Simulation summary

According to v2-sregTM, TiTe2 (space group P63mc) (+4.5% biaxial strain in the (0001) plane) has a N(E) within ~0.2 eV of E_F of 0.535 states/eV per atom.
At the r²SCAN level, tetragonal HfZr2Cu (space group P4/mmm) shows a calculated VBM–CBM gap of 0.00 eV.
According to r²SCAN, tetragonal ZrNb2Pt (space group P42/mmc) has a volume per atom of 18.1 Å^3/atom.
At the HISS level, hexagonal Zr2Se (space group P63/mmc) (remark: without LO-TO splitting) shows a highest Γ-point phonon frequency of 258 cm^-1.
According to HSE, spinel CdAl2O4 ([110], [001] shear strain component = +3%) has a calculated VBM–CBM gap of 4.34 eV.
According to HSE, tetragonal Al2BAs3 (space group I-4m2) (+1.5% biaxial (001) strain at constant perpendicular cell length) has a calculated VBM–CBM gap of 1.57 eV.
At the SOGGA11-X level, monoclinic Ge3SSeTe (space group Cm) shows a calculated VBM–CBM gap of 1.88 eV.
At the GGA-PBEsol level, rhombohedral GeSi8C (space group R3m) (external pressure of 16 GPa) shows a N(E) within ~0.2 eV of E_F of 0.122 states/eV per atom.
According to r²SCAN, orthorhombic LaAgO3 (space group Ama2) has a calculated lowest direct bandgap of 1.570 eV.
At the PET-OMat-S (machine-learned potential) level, trigonal Mn5HgS2Te4 (space group P3m1) (remark: not the ground state; without LO-TO splitting) shows a highest Γ-point phonon frequency of 290 cm^-1.
At the LC-ωPBE level, orthorhombic Al5As3O3 (space group Pmm2) shows a calculated VBM–CBM gap of 5.27 eV.
At the HSE level, Zr2TiS3Se3 (space group P3m1) shows a calculated lowest direct bandgap of 1.052 eV.
According to GGA-PBEsol, cubic Cs2NaZnF6 (space group Fm-3m) (remark: doubtful: the average over energy may be far from the value at the Fermi level itself, and can even change the other way) has a N(E) within ~0.2 eV of E_F of 0.953 states/eV per atom.
At the GGA-PBEsol level, monoclinic Ta2Nb7 (space group C2/m) ((100)-plane biaxial strain: +2%) shows a N(E) within ~0.2 eV of E_F of 1.421 states/eV per atom and an average of the two in-plane principal stresses (tension taken as positive) of 2.133 GPa.
At the GGA-PBEsol level, SrCaAg2 (space group P4/mmm) shows a N(E) within ~0.2 eV of E_F of 0.744 states/eV per atom, a VRH shear modulus G of 17.05 GPa, an E_VRH of 44.26 GPa, an elastic stiffness c11 of 52.05 GPa, an elastic stiffness c12 of 27.50 GPa and an elastic stiffness c13 of 27.39 GPa.
At the GGA-PBEsol level, NbW2Mo3 (space group Amm2) shows a N(E) within ~0.2 eV of E_F of 0.480 states/eV per atom, a VRH shear modulus G of 127.1 GPa, an E_VRH of 330.9 GPa, a directionally averaged bare plasma frequency of 7.600 eV, a ρ × λ (directional average) of 7.675 10⁻¹⁶ Ω m² and a Poisson's ratio (Voigt–Reuss–Hill average) of 0.301.